Computed values

zinc-blende magnesia by r2SCAN -> theoretical bandgap 4.26 eV [experiment: MgO (rock salt, Fm-3m): band gap = 7.7 eV]